First-principles data

| formula | space group | case | functional | remark | result |
|---|---|---|---|---|---|
| one Au atom on free-standing monolayer 1H-MoS2 with O in place of both S atoms of one column | - | where it lands, in a periodic sheet of 81 atoms | HSE06+rVV10 on r2SCAN+rVV10 geometries | - | HOMO level, with the atom-side vacuum level as zero -5.32 eV; E_LUMO − E_vac (atom side) -4.44 eV |
| gas-phase EI fragmentation YCl3(C2H4) + e⁻ → [YCl2(C2H4)]⁺ + Cl + 2e⁻ | - | - | r2SCAN-D4//ωB97X-D3(BJ) | not checked against measurements | thermochemical threshold at 0 K 11.36 eV |
| InGaZnO4 (amorphous, low density, 5.24 g/cm³) | - | In atom (neighbours O at 2.07, 2.10, 2.14 and 2.14 Å; nearest metal In at 3.15 Å; 4.55 Å from the defect) at an O vacancy (charge +1; the missing O was bonded to 2 Ga and 1 Zn; nearest metals Zn at 1.8 Å, Ga at 1.8 Å, Ga at 2.8 Å, Ga at 3.7 Å and In at 3.9 Å) | LAK on r2SCAN geometries | not checked against measurements; a learned potential made the glass; the isotropic part lacks core polarization; this form is never the stable one in HSE06 | ¹¹⁵In hyperfine tensor average (A_xx + A_yy + A_zz)/3 124 MHz; ¹¹⁵In hyperfine interaction along the principal axis of weakest coupling 122 MHz; ¹¹⁵In hyperfine coupling tensor principal component (intermediate in magnitude) 122 MHz; principal value of A(¹¹⁵In) with the largest magnitude 129 MHz |
| amorphous SiO2 with 4.1 OH per nm² | - | reaction Ru(tmm)(CO)3 → Ru(tmm)(CO)2* + CO (Ru(tmm)(CO)3 = tricarbonyl(trimethylenemethane)ruthenium) at a full inhibitor layer of acetic acid (bound by AcOH + OH* → C2H3O2* + H2O; 3.4 per nm²), less one molecule per cell,, 1.45 nm² cell, gas at 10 Pa | transition-state theory on r2SCAN+rVV10 | not checked against measurements; one patch of a glass that a learned potential made; the slab has a lower form; with estimated vibrations | log10 of the frequency factor for reaction of the adsorbed molecule in s⁻¹ at 250 °C 11.9; log10 of the forward rate constant from the adsorbed state (s⁻¹) at 250 °C -5.8 |
| fourth transition state in the aqueous cleavage of the Si-O bond of Si(OH)F2-OSiH3 (a cluster model of SiO2) by F⁻ with NH4⁺ | - | 3 further explicit waters, etchant at 1 mol/L, its parts already together, associative path; at this point: Si-O breaks | ωB97M-V/SMD//B3LYP-D4 | the vibrations don't confirm a saddle | Si-O WBO (bond to leaving group) 0.25; intrinsic atomic orbital partial charge on the central silicon atom 1.94 e; IAO charge on the leaving O -0.85 e |
| gaseous Ga(NH2) | - | - | PBE0-D3(BJ) | - | distance from the central Ga to the ligand N atom 1.865 Å; q_IAO of the central Ga 0.38 e; net atomic charge of the central gallium atom by Bader partitioning 0.61 e |
| OH-terminated amorphous HfO2 (6.7 OH nm⁻²) | - | reaction Hf(NMe2)4 → HfC8H24N4(H)* (in which the surface's O-H bond parts, with what it took from the surface in brackets; Hf(NMe2)4 = tetrakis(dimethylamido)hafnium) at a full inhibitor layer of 3-hexyne (bound by hexyne + H* → C6H11*; 2.5 per nm²), 1.19 nm² supercell, gas pressure 10 Pa | transition-state theory on ωB97M-V//r2SCAN+rVV10 | not checked against measurements; a product has no bond to the surface, and might desorb; one patch of a glass that a learned potential made; the product can fall back, so it assumes a further step that takes 1 s; with estimated vibrations | log10 of the net rate per site in s⁻¹ at 150 °C, for this reaction in the absence of competing ones -17.3; log10 of the net rate per site in s⁻¹ at 250 °C, for this reaction in the absence of competing ones -18.0; log10 of the net rate per site in s⁻¹ at 350 °C, for this reaction in the absence of competing ones -18.4 |
| perovskite phase of BaSnO3 | - | (001) film at +3% biaxial strain, space group Fmmm, pseudocubic axes a ≤ b, single domain at 0 K and fixed strain | LDA | not checked against measurements; its symmetry isn't settled; the gap is narrow, which makes responses unsure | out-of-plane ε_r between E = −1 and +1 MV/cm 18.2; field-induced polarization perpendicular to the film at 1 MV/cm 1.52 μC cm⁻²; out-of-plane energy storage density at 1 MV/cm 0.75 J/cm³ |
| the gas-phase insertion Ti(CH3)Cl3 + SiH2 → Ti(SiH2CH3)Cl3 | - | - | ωB97M-V//ωB97X-D3(BJ) | this method missed its lab check on activation energies | 298 K activation enthalpy for the singlet channel measured from the separated-reactant asymptote -4.1 kJ mol⁻¹ |
| the gas-phase reaction Hf(NMe2)4 + H2O → Hf(NMe2)3(OH) + HNMe2 | - | - | r2SCAN-D4//PBE0-D3(BJ) | not checked against measurements; the reactants first form a complex; the barrier from the reactants' complex may be much higher | single-step enthalpy barrier at 298 K from separated reactants -33.2 kJ mol⁻¹ |
| Ru-substituted Al3Sc(111) (one Al replaced in the terminating Al/Sc plane) | - | structural relaxation displaces ruthenium from the site | rev-vdW-DF2 | - | vertical position of Ru above the clean surface's outermost atoms -1.08 Å; Ru offset from the lattice site 2.03 Å; d_min(Ru–Al) 2.41 Å; QTAIM charge of Ru -2.95 e; largest shift in a host atom's position 0.54 Å |
| monoclinic (P21/c) Hf0.5Zr0.5O2 with La on 6.25% and Si on 3.12% of cation sites and compensating vacancies on 1.56% of O sites | - | zero stress, one Zr15Hf14La2SiO63 special quasirandom structure (SQS) | r2SCAN+rVV10 | not checked against measurements | one third of the trace of the optical dielectric tensor 4.62 |
| single fluorine atom substituted into the copper lattice 2.5 Å beneath the (110) face | - | - | r2SCAN+rVV10 on rescaled rev-vdW-DF2 geometries | the same calculation in rev-vdW-DF2 missed its lab check on pure metals | incorporation energy of F in place of Cu (F supplied by gaseous HF minus ½ H2, displaced atom going to crystalline Cu) 1.75 eV; impurity segregation energy, E(this site) − E(same site type 3.7 Å deep) -0.11 eV |
| aqueous conversion of [Sn(C2H4NO2)(H2O)2]⁺ (distorted seesaw, singlet, ligand bound by 1 amine N and 1 carboxyl O) to [Sn(C2H5NO2)(OH)(H2O)2]⁺ (seesaw, singlet, ligand bound by 1 carboxyl O, protonated at amine N) | - | balanced by liquid water; ligand, in any protonation state: glycinate | PBE0-D3(BJ)/SMD//B3LYP-D4 with no outer waters | not checked against measurements | ΔG° at 25 °C 12.2 kJ mol⁻¹ |
| In-Ga-Zn oxide (amorphous, 1:4:1 metal atomic ratio) | - | O atom (neighbours Ga at 1.86 Å (which has 5 O), Ga at 1.96 Å (5 O), Zn at 2.00 Å (5 O); 2.21 Å from the defect) at an O vacancy holding one H (charge 0; as H on metal; the missing O was bonded to 2 Ga; nearest metals Ga at 1.8 Å, Ga at 2.5 Å, Zn at 2.7 Å, Ga at 2.8 Å and Zn at 3.0 Å) | HSE06 on r2SCAN geometries | a learned potential made the glass; this form is never the stable one in HSE06 | s contribution to the local spin moment in the PAW sphere 0.009 electrons; p-projected spin density integrated over the atomic PAW sphere 0.114 electrons |
| TiN(111) with 1 ML NH on the next N sites and adsorbed W(CO)6 | - | molecularly adsorbed at 1.08 per nm² | rev-vdW-DF2 | not checked against measurements; an idealized termination | adsorption energy (negative if bound) -0.38 eV |
| monoclinic ZrO2 | P21/c | H on O's site, threefold O site, charge +1 | PBEsol | - | H self-force constant along the softest principal axis 1.7 eV/Å²; intermediate principal value of the onsite force-constant tensor Φ_ii of the hydrogen atom 4.3 eV/Å²; largest eigenvalue of the on-site force-constant matrix of H 6.5 eV/Å² |
| surface reaction N2H4* + O* ⟶ NH2NH* + OH* on the Mo(111) slab | - | - | RPBE//rev-vdW-DF2 | the top lies below the separated reactants or products | E_act vs. separately adsorbed reactants -0.02 eV |
| gas-phase dissociation n-C3F7OCH3⁻ (in loosely held pieces) → n-C3F7⁻ + OCH3 | - | parent molecule: heptafluoropropyl methyl ether | ωB97M-V//ωB97X-D3(BJ) | not checked against measurements | reaction energy for dissociation at 0 K 2.95 eV |
| second transition state in the aqueous cleavage of the Si-H bond of Si(OSiH3)3-H (a cluster model of silicon's native oxide) by acid hydrolysis with H3O⁺ | - | 3 further explicit waters, etchant at 1 mol/L, associative path; at this point: Si-H breaks and 2 H transfers | ωB97M-V/SMD//B3LYP-D4 | - | Si-H WBO (bond to leaving group) 0.39; intrinsic atomic orbital partial charge on the central silicon atom 1.78 e; IAO charge on the leaving H -0.27 e |
| wurtzite-structure GaN containing 25 at.% zinc and 25 at.% hafnium relative to total cations | - | zero stress, one Ga24Zn12Hf12N48 special quasirandom structure (SQS) | PBEsol | not checked against measurements | ε_⊥^S (static, E ⊥ c) 11.89; κ_33 (static, fixed strain) 16.95 |
| an O vacancy near the interface of HfO2 on Si(001) | - | 3.2 Å into the amorphous HfO2 from interface 2, the lower (001) face of Si against HfO2, at a site bonded to 3 Hf | r²SCAN | one site in one model; one charge is only metastable; the same calculation in HSE06 missed its lab check | defect level (+1/0) above E_V of silicon 0.88 eV |
| 3C-SiC (F-43m) with In on 3.12% of the C sites (1.5×10²¹ cm⁻³) | - | periodic array of neutral dopants, at the undoped r2SCAN lattice, no spin-orbit coupling | TASK on r2SCAN geometries | not checked against measurements | band velocity relative to the undoped band's (corrected for the array's band folding, valence band, at the level that one hole per dopant would reach) 0.93; percentage of spectral weight left in the unfolded valence band at the level reached if each dopant contributed one hole 68 %; share of the band on In (valence band, at the level that one hole per dopant would reach) 0.9 %; share of the band on the replaced atom before doping (valence band, at the level that one hole per dopant would reach) 2.3 % |
| Zn substituting for Si at the (112)[1-10] symmetric tilt grain boundary in C11b MoSi2 | - | substituting on the most compressed Si site, one solute atom per 0.82 nm² | r²SCAN | not checked against measurements | energy of the segregated solute minus that of the solute on a substitutional site in bulk MoSi2 -0.07 eV |